When the Ruddlesden-Popper phase Sr3Zr2O7 ((001) film at -2% biaxial strain, space group Cmc21, the ideal Ruddlesden-Popper cell's axes a ≤ b) is calculated with r²SCAN+rVV10 (remark: this method missed its lab check; r2SCAN+rVV10 missed a lab check of how strain shifts anatase's soft mode), the polar soft-mode frequency ωSM along a is 86 cm⁻¹, the soft phonon frequency for polarization along b is 86 cm⁻¹, the frequency of the c-polarised soft phonon is 198 cm⁻¹, the soft-mode fraction of the ionic dielectric constant along a is 0.13, the soft-mode dielectric strength normalised to the sum over all polar phonons (E ∥ b) is 0.13 and the Δε_soft/ε_ion along c is 0.17.

When the gas-phase reaction Si(nPr)4 → Si(nPr)3 + nPr is calculated with r²SCAN-D4//PBE0-D3(BJ), the bond dissociation enthalpy, ΔH_298 is 335.9 kJ mol⁻¹.

When the reaction [C4H7O2]* + Ru(tmm)(CO)3 → [C4H7O2]Ru(tmm)(CO)2* + CO (Ru(tmm)(CO)3 = tricarbonyl(trimethylenemethane)ruthenium) at a full inhibitor layer of butanoic acid (bound by nPrCOOH + OH* → C4H7O2* + H2O; 3.4 per nm²), less one molecule per cell, on amorphous SiO2 with 4.1 OH per nm² (1.45 nm² cell) is calculated with ωB97M-V//r²SCAN+rVV10 (remark: not checked against measurements; one patch of a glass that a learned potential made; the slab has a lower form), the reaction energy from the separated reactants to the adsorbed products is 0.39 eV.

When SiHI2(a) → SiI2(a) + H(a) on the Si-terminated (112) face of the tetragonal polymorph of MoSi2 is calculated with optB88-vdW//rev-vdW-DF2 (remark: the same calculation in rev-vdW-DF2 missed its lab check), the Ea from the adsorbed reactant is 0.57 eV.